ScCdMgN in P21/m, no. 11, Pm site ordering, fraction of unlike pairs = 56% by LDA (remark: doubtful: it includes the strain energy of another functional's geometry) => energy relative to the P2/m order 3.326 meV/atom
La4Ge2SSe in Cmmm, no. 65 by HSE06 (remark: doubtful: it includes the strain energy of another functional's geometry) => energy relative to the P2/m order -28.20 meV/atom
HgSn2PbTe4 in Imma, no. 74, Imma site ordering, fraction of unlike pairs = 62% by HSE06 (remark: doubtful: it includes the strain energy of another functional's geometry) => energy relative to the P2/m order 1.372 meV/atom
Li2CdPbO4 in Imma, Imma order with 46% unlike pairs by PBEsol => energy relative to the P2/m order 8.148 meV/atom
La4GePTe2 in Cmmm, no. 65 by HSE06 (remark: doubtful: it includes the strain energy of another functional's geometry) => energy relative to the P2/m order 104.0 meV/atom
LaY2ScP4 in Imma, Imma order with 46% unlike pairs by PET-OMat-S (machine-learned potential) => energy relative to the P2/m order -0.005 meV/atom
ZrHfB in C2/m, no. 12 by r2SCAN (remark: doubtful) => energy relative to the P2/m order -1.333 meV/atom
Sc4PSeS2 in Imma, no. 74, Imma site ordering, fraction of unlike pairs = 62% by BLYP (remark: doubtful: it includes the strain energy of another functional's geometry) => energy relative to the P2/m order 16.80 meV/atom
GaInPd2ScLa in Cm, no. 8 by PBEsol => energy relative to the P2/m order 7.475 meV/atom
TaZrMg2N4 in Imma, no. 74, Imma site ordering, fraction of unlike pairs = 62% by HSE06 (remark: doubtful: it includes the strain energy of another functional's geometry) => energy relative to the P2/m order 16.87 meV/atom
SnCaSrGeSe4 in P1, no. 1 by HISS (remark: doubtful: it includes the strain energy of another functional's geometry) => energy relative to the P2/m order -39.46 meV/atom
Co2Lu2Y2Mg3 in Pm, no. 6 by r2SCAN+rVV10 (remark: doubtful: it includes the strain energy of another functional's geometry) => energy relative to the P2/m order -7.128 meV/atom
CoPtSe4 in P1 by r2SCAN (remark: doubtful: it includes the strain energy of another functional's geometry) => energy relative to the P2/m order -0.103 meV/atom
AuY4AsSe2 in Cmmm, no. 65 by PET-OMAD-S (machine-learned potential) => energy relative to the P2/m order -9.800 meV/atom
Sn2PbMgTe4 in Cmmm, no. 65 by LDA (remark: doubtful: it includes the strain energy of another functional's geometry) => energy relative to the P2/m order -18.17 meV/atom
Pb2CaSrTe4 in Cmmm, no. 65 by r2SCAN => energy relative to the P2/m order -24.66 meV/atom
Cd2HfZrN4 in Cmmm by HISS+SOC (remark: doubtful: it includes the strain energy of another functional's geometry) => energy relative to the P2/m order 266.2 meV/atom
Pt2SnZrSe8 in P1, no. 1 by PET-OMat-S (machine-learned potential) (remark: doubtful: it includes the strain energy of another functional's geometry) => energy relative to the P2/m order -14.56 meV/atom
Y4SiPTeSe in Imma, no. 74, C2/m site ordering, fraction of unlike pairs = 50% by r2SCAN+SOC (remark: doubtful: it includes the strain energy of another functional's geometry) => energy relative to the P2/m order 2.007 meV/atom
Sc3AlN4 in P21/m by SevenNet-0 (machine-learned potential) => energy relative to the P2/m order -21.30 meV/atom
LiNaBi2Te4 in Imma, Imma order with 46% unlike pairs by r2SCAN => energy relative to the P2/m order 0.377 meV/atom
TiCaK2Se4 in P1, no. 1 by HSE06 (remark: doubtful: it includes the strain energy of another functional's geometry) => energy relative to the P2/m order -23.96 meV/atom
Li2YScTe4 in Cmmm by SevenNet-l3i5 (machine-learned potential) => energy relative to the P2/m order 53.70 meV/atom
Pb4SSe2Te in Imma, Imma order with 46% unlike pairs by HSE06 => energy relative to the P2/m order -0.015 meV/atom